Simulation summary

We ran HSE06 hybrid DFT on Fe at an interstitial site (Fe_i) in MgZn3Se4 in #215 (an ordered alloy) (remark: a lower state may be missing; this method missed its lab check on levels) and found that its zero-phonon energy for electron capture at a centre of charge +2 is 1.34 eV, its Franck-Condon shift dFC for capture of an electron by a center of charge +2 is 0.36 eV, its luminescence peak if a centre of charge +2 captures an electron radiatively is 0.98 eV and its emission linewidth at 300 K for electron capture by the +2 charge state is 0.33 eV.
We ran HSE06 hybrid DFT on As on In's site in InAlP2 in P-4m2 and found that its zero-phonon energy for electron capture at a centre of charge +1 is 1.18 eV, its Franck-Condon shift dFC for capture of an electron by a center of charge +1 is 0.22 eV, its ⟨ħω⟩ (e⁻ capture, initial q = +1) is 38 meV, its lower limit of the Huang-Rhys parameter for electron capture at q = +1 is 5.6, its classical ΔEb for nonradiative electron capture at charge +1 is 1.08 eV and its luminescence peak if a centre of charge +1 captures an electron radiatively is 0.96 eV.
When Mn on Ge's site in α-quartz GeO2 in P3121 is calculated with DD-RSH-CAM (remark: this method missed its lab check on levels), the zero-phonon energy for electron capture at a centre of charge 0 is 4.36 eV, the Franck-Condon shift dFC for capture of an electron by a center of charge 0 is 1.55 eV, the ⟨ħω⟩ (e⁻ capture, initial q = 0) is 103 meV, the lower limit of the Huang-Rhys parameter for electron capture at q = 0 is 15.1, the classical ΔEb for nonradiative electron capture at charge 0 is 1.28 eV and the luminescence peak if a centre of charge 0 captures an electron radiatively is 2.81 eV.
When a substitutional Ir impurity at the Al site (IrAl) in InAl3P4 in #215 (an ordered alloy) is calculated with HSE06 hybrid DFT, the zero-phonon energy for electron capture at a centre of charge +1 is 1.59 eV, the Franck-Condon shift dFC for capture of an electron by a center of charge +1 is 0.16 eV, the ⟨ħω⟩ (e⁻ capture, initial q = +1) is 36 meV, the lower limit of the Huang-Rhys parameter for electron capture at q = +1 is 4.4, the classical ΔEb for nonradiative electron capture at charge +1 is 3.25 eV and the luminescence peak if a centre of charge +1 captures an electron radiatively is 1.43 eV.
When a substitutional Re impurity at the Si site (ReSi) in Si2CN4 in #41 is calculated with DD-RSH-CAM, the zero-phonon energy for electron capture at a centre of charge +1 is 4.32 eV, the Franck-Condon shift dFC for capture of an electron by a center of charge +1 is 0.70 eV, the ⟨ħω⟩ (e⁻ capture, initial q = +1) is 136 meV, the classical ΔEb for nonradiative electron capture at charge +1 is 4.69 eV, the luminescence peak if a centre of charge +1 captures an electron radiatively is 3.62 eV and the emission linewidth at 300 K for electron capture by the +1 charge state is 0.73 eV.
When a substitutional Cd impurity at the W site (CdW) in WO3 in #14 is calculated with r2SCAN with HSE06 band edges (remark: a charge may not be stable), the zero-phonon energy for electron capture at a centre of charge +1 is 1.76 eV and the Franck-Condon shift dFC for capture of an electron by a center of charge +1 is 1.10 eV.
We ran r2SCAN with HSE06 band edges on a substitutional Nb impurity at the Be site (NbBe) in wurtzite BeO (remark: an unsure finite-size correction) and found that its zero-phonon energy for electron capture at a centre of charge +2 is 5.74 eV, its Franck-Condon shift dFC for capture of an electron by a center of charge +2 is 1.21 eV, its ⟨ħω⟩ (e⁻ capture, initial q = +2) is 109 meV, its lower limit of the Huang-Rhys parameter for electron capture at q = +2 is 11.1, its classical ΔEb for nonradiative electron capture at charge +2 is 4.24 eV and its emission linewidth at 300 K for electron capture by the +2 charge state is 0.87 eV.
We ran r2SCAN+rVV10 with HSE06 band edges on Cd on Mo's site in 2H-MoSe2 in P63/mmc and found that its zero-phonon line (ZPL) for hole capture at q = -2 is 1.05 eV, its E_rel (h⁺ capture at q = -2) is 0.04 eV and its emission bandwidth at 300 K for hole capture by a center of charge -2 is 0.11 eV.
When a substitutional Ag impurity at the Al site (AgAl) in yttrium aluminum garnet (Y3Al5O12) (on the 16a site with 6 O neighbours at a mean 1.92 Å) is calculated with r2SCAN with HSE06 band edges, the zero-phonon energy for electron capture at a centre of charge 0 is 3.34 eV, the Franck-Condon shift dFC for capture of an electron by a center of charge 0 is 1.13 eV, the ⟨ħω⟩ (e⁻ capture, initial q = 0) is 71 meV, the lower limit of the Huang-Rhys parameter for electron capture at q = 0 is 15.9, the classical ΔEb for nonradiative electron capture at charge 0 is 1.08 eV and the emission linewidth at 300 K for electron capture by the 0 charge state is 0.71 eV.
We ran DD-RSH-CAM on a substitutional Ga impurity at the Cd site (GaCd) in Mg3CdTe4 in #215 (an ordered alloy) (remark: a charge may not be stable; this method missed its lab check on levels) and found that its zero-phonon line (ZPL) for hole capture at q = 0 is 2.50 eV, its E_rel (h⁺ capture at q = 0) is 0.52 eV, its average phonon energy ⟨ħω⟩ for hole trapping at a defect of charge 0 is 19 meV, its lower bound on the Huang–Rhys factor S for hole capture in charge state 0 is 27.1, its classical barrier for nonradiative hole capture in charge state 0 is 1.89 eV and its luminescence band maximum for radiative capture of a hole by the defect with charge 0 is 1.98 eV.
We ran HSE06 hybrid DFT on a substitutional Re impurity at the Zn site (ReZn) in MgZnSe2 in #115 (an ordered alloy) and found that its zero-phonon energy for electron capture at a centre of charge +2 is 2.11 eV, its Franck-Condon shift dFC for capture of an electron by a center of charge +2 is 0.28 eV, its ⟨ħω⟩ (e⁻ capture, initial q = +2) is 31 meV, its lower limit of the Huang-Rhys parameter for electron capture at q = +2 is 8.9, its classical ΔEb for nonradiative electron capture at charge +2 is 3.04 eV and its luminescence peak if a centre of charge +2 captures an electron radiatively is 1.84 eV.
We ran r2SCAN with HSE06 band edges on Ar at an interstitial site (Ar_i) in cubic Sc2O3 in #206 (remark: the carriers may be the host's own; a lower state may be missing; the guest may have taken a host atom's site) and found that its zero-phonon energy for electron capture at a centre of charge +2 is 4.20 eV.
We ran HSE06 hybrid DFT on Cu on Zr's site in HfZrO4 in Cmmm (remark: this method missed its lab check on levels) and found that its zero-phonon energy for electron capture at a centre of charge -1 is 3.92 eV, its Franck-Condon shift dFC for capture of an electron by a center of charge -1 is 1.07 eV, its ⟨ħω⟩ (e⁻ capture, initial q = -1) is 72 meV, its lower limit of the Huang-Rhys parameter for electron capture at q = -1 is 14.8, its classical ΔEb for nonradiative electron capture at charge -1 is 1.91 eV and its luminescence peak if a centre of charge -1 captures an electron radiatively is 2.86 eV.
We ran r2SCAN with HSE06 band edges on Pb on Al's site in InAl7N8 in Cm (an ordered alloy, on the 2a site with 4 N neighbours at a mean 1.91 Å) (remark: this method missed its lab check on levels) and found that its zero-phonon line (ZPL) for hole capture at q = 0 is 2.95 eV, its E_rel (h⁺ capture at q = 0) is 0.82 eV, its average phonon energy ⟨ħω⟩ for hole trapping at a defect of charge 0 is 68 meV, its lower bound on the Huang–Rhys factor S for hole capture in charge state 0 is 12.1, its classical barrier for nonradiative hole capture in charge state 0 is 1.37 eV and its emission bandwidth at 300 K for hole capture by a center of charge 0 is 0.60 eV.
When a substitutional Fe impurity at the Hf site (FeHf) in ferroelectric orthorhombic HfO2 is calculated with r2SCAN with HSE06 band edges (remark: this method missed its lab check on levels), the zero-phonon line (ZPL) for hole capture at q = -2 is 3.60 eV, the E_rel (h⁺ capture at q = -2) is 0.86 eV, the average phonon energy ⟨ħω⟩ for hole trapping at a defect of charge -2 is 68 meV, the lower bound on the Huang–Rhys factor S for hole capture in charge state -2 is 12.7, the classical barrier for nonradiative hole capture in charge state -2 is 2.18 eV and the emission bandwidth at 300 K for hole capture by a center of charge -2 is 0.61 eV.
When Bi on Ga's site in Ga3AlP4 in P-43m (an ordered alloy) is calculated with r2SCAN with HSE06 band edges, the zero-phonon energy for electron capture at a centre of charge +1 is 1.21 eV, the Franck-Condon shift dFC for capture of an electron by a center of charge +1 is 0.17 eV, the ⟨ħω⟩ (e⁻ capture, initial q = +1) is 41 meV, the lower limit of the Huang-Rhys parameter for electron capture at q = +1 is 4.2, the classical ΔEb for nonradiative electron capture at charge +1 is 1.56 eV and the emission linewidth at 300 K for electron capture by the +1 charge state is 0.24 eV.